First-principles data

Q: What does PET-OMat-S (machine-learned potential) give for BaFe2SbAs (I4mm) (remark: without LO-TO splitting)?
A: The highest phonon wavenumber at q = 0 (without LO–TO splitting) is 275 1/cm.